Bi2FeScO6 (Pc); r2SCAN+U, with HSE06's ε∞; maximum longitudinal piezoelectric voltage coefficient 132.8 mV m/N; max. k_t² 44.2 %; maximum thickness-shear mode (TSM) coupling k² 56.2 %; maximum piezoelectric energy-harvesting FOM (e<sub>31</sub>,f)²/(ε_0ε_r) 45.9 GPa
Cr(IO<sub>3</sub>)(SeO<sub>3</sub>) (P3, no. 143); r2SCAN+U, with HSE06's ε∞; maximum longitudinal piezoelectric voltage coefficient 382.4 mV m/N; max. k_t² 33.4 %; maximum thickness-shear mode (TSM) coupling k² 14.9 %; maximum piezoelectric energy-harvesting FOM (e<sub>31</sub>,f)²/(ε_0ε_r) 1.9 GPa
PbBiFeTiO6 (R3); r2SCAN+U, with HSE06's ε∞; maximum longitudinal piezoelectric voltage coefficient 114.7 mV m/N; max. k_t² 41.9 %; maximum thickness-shear mode (TSM) coupling k² 92.5 %
LiCr(TeO3)2 (P3); r2SCAN+U, with HSE06's ε∞; maximum longitudinal piezoelectric voltage coefficient 203.0 mV m/N; max. k_t² 26.4 %; maximum thickness-shear mode (TSM) coupling k² 35.7 %; maximum piezoelectric energy-harvesting FOM (e<sub>31</sub>,f)²/(ε_0ε_r) 11.9 GPa